Calculated properties

Compound, Space group, Theory, Result
triclinic Sn3Na2O7, "P-1, triclinic", r2SCAN+rVV10, bulk modulus 77 GPa
Co6Zn2CN, P4/mmm, r2SCAN, density 8.22 g/cm³; energy above competing phases 78 meV/atom; cohesive energy 4.34 eV/atom; states at Fermi level 0.51 per eV per atom
hexagonal Hf2LaN3, "P6_3/mmc, hexagonal", r2SCAN, formation energy -1.82 eV/atom
orthorhombic NiMo2B2, -, r2SCAN, net magnetic moment 0.00 μB/atom
orthorhombic PtLa2C (041) surface, "Cmcm, orthorhombic", r2SCAN, surface energy 0.84 J/m2
orthorhombic Cr2NiO4, "Imma, orthorhombic", r2SCAN+U, shear modulus 65 GPa; Young's modulus 174 GPa
orthorhombic Y3CsGe5, "Cmcm, orthorhombic", PBEsol, formation energy -0.63 eV/atom
orthorhombic Ti4BaO9, "Pmmn, orthorhombic", HSE06, net magnetic moment 0.00 μB/atom
LiBiO2(OH)2, C2/m, r2SCAN+D4, shear modulus 26 GPa; Young's modulus 67 GPa
orthorhombic GeO2, "Pnma, orthorhombic", G0W0 from r2SCAN (with r2SCAN's spin-orbit coupling added), theoretical least direct gap by G0W0 with spin-orbit coupling 5.24 eV; theoretical excess of the least direct gap over the band gap by G0W0 with spin-orbit coupling 0.00 eV
triclinic Zn7Cd3Cl16, "P-1, triclinic", r2SCAN, electronic permittivity by r2SCAN 3.47
tetragonal TiSr2GeO6, "P4/mmm, tetragonal", HSE06, theoretical band gap 3.35 eV